Simulation summary

compound & system & method & remark & result \\
\hline
thermal ALD of WSi$_2$ on Si-terminated tetragonal WSi$_2$(112) using WF$_6$, SiHCl$_3$ and H$_2$ in sequence & doses: 10 Pa for 2 s then 100 Pa for 10 s then 100 Pa for 10 s, with 5 s purges & a mean-field microkinetic model on RPBE//rev-vdW-DF2 (worse than guessing on published processes) & this model missed its lab check; some by-products' volatility is assumed; saturation is unsure, as dense layers rebuild the surface; no growth of WSi2; that may be false, as this functional puts deposition too far uphill & net number of Si atoms deposited per unit area per cycle at 100 °C 0.00 atoms/nm²; net number of W atoms deposited per unit area per cycle at 100 °C 0.00 atoms/nm²; net number of Si atoms deposited per unit area per cycle at 200 °C -0.013 atoms/nm²; net number of W atoms deposited per unit area per cycle at 200 °C 0.00 atoms/nm² \\
AB-type thermal TiSi$_2$ ALD with TiBr$_4$ (A) and SiH$_3$N(CH$_3$)$_2$ (B) on Si-terminated C49-TiSi$_2$(021) (lattice constants a < c < b) & doses: 10 Pa for 2 s then 100 Pa for 10 s, with 5 s purges & a mean-field microkinetic model on RPBE//rev-vdW-DF2 (worse than guessing on published processes) & this model missed its lab check; some by-products' volatility is assumed; no growth of TiSi2; that may be false, as this functional puts deposition too far uphill & net number of Si atoms deposited per unit area per cycle at 100 °C 0.00 atoms/nm²; net number of Ti atoms deposited per unit area per cycle at 100 °C 0.00 atoms/nm²; net number of Si atoms deposited per unit area per cycle at 200 °C 0.00 atoms/nm²; net number of Ti atoms deposited per unit area per cycle at 200 °C 0.00 atoms/nm²; net number of Si atoms deposited per unit area per cycle at 300 °C 0.013 atoms/nm²; net number of Ti atoms deposited per unit area per cycle at 300 °C 0.00 atoms/nm² \\
RuSi thermal ALD (Ru(CO)$_5$/purge/SiH$_3$N(CH$_3$)$_2$/purge) on RuSi(110) (CsCl-type, Ru/Si-terminated) & doses: 10 Pa for 2 s then 100 Pa for 10 s, with 5 s purges & a mean-field microkinetic model on optB88-vdW//rev-vdW-DF2 (worse than guessing on published processes) & this model missed its lab check; growth from the precursor alone may be false; the model has no sink for the precursor's carbon, so any that stays limits growth; saturation is unsure, as dense layers rebuild the surface; no growth of RuSi, with solid C favoured; that may be false, as this functional puts deposition too far uphill; not yet steady & net number of Si atoms deposited per unit area per cycle at 100 °C 0.037 atoms/nm² \\
thermal ALD of RhSi on Si-terminated MnP-type RhSi(011) (axes b < a < c) from [RhCl(CO)2]2, then SiHCl3, then H2 & doses: 10 Pa for 2 s then 100 Pa for 10 s then 100 Pa for 10 s, with 5 s purges & a mean-field microkinetic model on r2SCAN+rVV10//rev-vdW-DF2 (worse than guessing on published processes) & this model missed its lab check; growth from the precursor alone may be false; the model has no sink for the precursor's carbon, so any that stays limits growth; saturation is unsure, as dense layers rebuild the surface; self-limited growth, off the film's composition & net number of Si atoms deposited per unit area per cycle at 200 °C 0.020 atoms/nm² \\